K3AuSe2 [R-3c], neutral V_Au center, 24-atom supercell, referenced to the pure elements / PBEsol / formation energy: 1.68 eV
LaPdPb(10-10) surface [P-62m], film thickness 13.4 Å / vdW-DF3-opt2 / electronic density of states near the Fermi level (within about 0.2 eV): 0.582 states/eV per atom